Simulation summary

Q: What does r²SCAN give for an O atom (neighbours Ga at 1.84 Å (which has 4 O), In at 2.09 Å (4 O), In at 2.17 Å (5 O); 3.3 Å from the defect) at an O vacancy holding one H (charge 0; as H on metal; the missing O was bonded to 2 In, 1 Ga and 1 Zn; nearest metals In at 2.1 Å, Zn at 2.2 Å, In at 2.3 Å, Ga at 3.2 Å and Ga at 3.4 Å) in non-crystalline InGaZnO₄ formed by cooling at 270 kelvin per picosecond (remark: a learned potential made the glass; it may ionize in a larger cell; this form is never the stable one in HSE06)?
A: The s-orbital spin population in the atom's PAW sphere is 0.012 electrons and the p-orbital spin population in the atom's PAW sphere is 0.071 electrons.